Calculated properties

MACE-MPA-0+D3(BJ) (machine-learned potential) gives rhombohedral CaIn₂TiO₆ (space group R3) a ΔE_f of -2.5 eV per atom.